{"compound": "triclinic HgAlBr₄", "space_group": "P1̄", "method": "r²SCAN+SOC", "energy separation of the spin-split valence bands [meV]": 0.00, "valence-band spin-splitting coefficient α [eV Å]": 0.00, "conduction-electron spin splitting [meV]": 0.00, "conduction-band spin-splitting coefficient α [eV Å]": 0.00}